Computed values

## amorphous oxide with a metal composition of In:Ga:Zn = 2:3:1, O atom (bonded to 2 Ga; to 3 Ga without the defect; 3.03 Å from the defect) at interstitial H (charge -1; as H on metal; nearest metals Ga at 1.5 Å, Ga at 2.4 Å, Ga at 2.8 Å, Ga at 3.1 Å and Ga at 3.3 Å)
r2SCAN results
remark: such values missed their lab check; a learned potential made the glass; usually not the lowest form at this charge; includes a lasting rearrangement of the glass
¹⁷O NMR quadrupolar coupling parameter C_Q: -4.63 MHz
EFG tensor asymmetry: 0.57

## amorphous oxide with a metal composition of In:Ga:Zn = 3:2:1, O atom (bonded to 2 In and 1 Ga; to 3 In and 1 Ga without the defect; 3.31 Å from the defect) at an O vacancy with one H 2.8 Å away (charge -1; as H on metal; the missing O was bonded to 4 In; the metals nearest to the vacant site are In at 1.7 Å, In at 2.0 Å, In at 2.2 Å, In at 2.4 Å and Ga at 3.4 Å)
r2SCAN results
remark: such values missed their lab check; a learned potential made the glass; it may ionize in a larger cell; metals trap two of the electrons, and in HSE06 such forms are almost never as stable as charge +1; the sign means little, as η is near 1
¹⁷O NMR quadrupolar coupling parameter C_Q: 2.88 MHz
EFG tensor asymmetry: 0.95

## amorphous oxide with a metal composition of In:Ga:Zn = 1:4:1, O atom (bonded to 2 In and 1 Ga at 1.83 to 2.15 Å), defect-free quenched configuration #8
HSE06 on r2SCAN geometries results
remark: such values missed their lab check; a learned potential made the glass
¹⁷O NMR quadrupolar coupling parameter C_Q: 5.06 MHz

## amorphous indium gallium oxide with an atomic In:Ga ratio of 1:5, O atom (bonded to 1 In and 2 Ga; 3.99 Å from the defect) (the higher in coupling of 2 such) at interstitial H (charge +1; as a hydroxyl; nearest metals Ga at 2.4 Å, Ga at 2.6 Å, Ga at 2.7 Å, In at 2.8 Å and In at 2.9 Å)
r2SCAN results
remark: such values missed their lab check; a learned potential made the glass
¹⁷O NMR quadrupolar coupling parameter C_Q: 5.51 MHz
EFG tensor asymmetry: 0.25